Crystal; Symmetry; Functional; Interband ε_2 at 0.5 eV; Interband ε_2 at 0.75 eV; Interband ε_2 at 1 eV; Interband ε_2 at 1.25 eV; Interband ε_2 at 1.5 eV; Interband ε_2 at 2 eV
Nb2CoAu; P4/mmm; r2SCAN meta-GGA; 67; 49; 41; 35; 31; 25